The (010) surface of In$_3$AsSe$_2$S in No. 31 (In-terminated, with Se beneath, from the bulk band edges) was studied in r2SCAN+rVV10, where its ionization potential (IP) equals 5.97 eV.
The (001) surface of magnesium iron oxide MgFe$_2$O$_4$ in No. 74 (terminated by a half layer of Fe$_2$O$_4$, with Fe beneath, from the bulk band edges) was studied in DFT-HSE06, where its ionization potential (IP) equals 8.57 eV.
As measured, ZnO (zincite, P63mc) has an ionisation energy of 7.8 eV (film, nanostructure, nanocrystalline coating, surface not cleaned in vacuum, XPS valence band edge). Within DFT-r2SCAN, the (10-10) surface of ZnO in P63mc (ending in half a plane of ZnO over ZnO, from the bulk band edges) is found to have an ionization potential (IP) of 5.90 eV.
Within DFT-r2SCAN, the (100) surface of calcium gallium oxide CaGa$_4$O$_7$ in No. 15 (O-terminated, with Ga beneath, from the bulk band edges) is found to have an ionization potential (IP) of 7.26 eV.
As measured, Nb2O5 (phase not stated) has an ionisation energy of 7.79 eV. Within DFT-r2SCAN, the (001) surface of niobium oxide Nb$_2$O$_5$ in No. 1 (terminated by 3 O, with O, 3 O and 4 Nb beneath, from the bulk band edges) is found to have an ionization potential (IP) of 6.49 eV.
The (210) surface of GaAl3N4 in P-43m (ending in half a plane of Al over half a plane of N, Al (out of GaAl) and 2 N, from the bulk band edges) was studied in DFT-HSE06, where its ionization potential (IP) equals 5.44 eV.
Within r2SCAN+rVV10, the (001) surface of In$_2$Te$_5$(I) (Te-terminated, with Te and In beneath, from the bulk band edges) is found to have an ionization potential (IP) of 5.18 eV.
Within DFT-HSE06, the (110) surface of Ca3Mn2Si3O12 in I41/a (ending in half a plane of O over Mn4O4, from the bulk band edges) is found to have an ionization potential (IP) of 6.69 eV.
The (110) surface of mercury zinc sulfide Hg$_2$ZnS$_3$ in No. 36 (S-terminated, with HgZnS beneath, from the bulk band edges) was studied in DFT-HSE06, where its ionization potential (IP) equals 6.18 eV.
Within DFT-HSE06, the (100) surface of strontium zinc molybdenum oxide Sr$_2$ZnMoO$_6$ in No. 87 (O-terminated, with O beneath, from the bulk band edges) is found to have an ionization potential (IP) of 7.24 eV.
Within DFT-HSE06, the (010) surface of HfSiTe$_4$ in No. 36 (Te-terminated, with Te and Te beneath, from the bulk band edges) is found to have an ionization potential (IP) of 4.77 eV.
The (10-11) surface of LiNO3 in R-3c (ending in half a plane of LiO2 over NO, from the bulk band edges) was studied in DFT-HSE06, where its ionization potential (IP) equals 8.44 eV.